Calculated properties

Si at the Σ13 (510)[001] symmetric tilt grain boundary in fcc Cu (substituting for Cu, 1.02 solute atoms per nm²) was studied in r2SCAN, where its smallest distance between an silicon atom and any copper atom equals 2.29 Å, its Bader partial charge on the Si solute equals 0.18 e and its expansion normal to the boundary relative to the clean boundary equals -0.01 Å.